At the DFT-r2SCAN level, BaIn2Te4 (Cccm) (temperature: 300) shows a lattice thermal conductivity κL in the c direction at room temperature from the phonon BTE with the r2SCAN functional of 0.98 W/mK.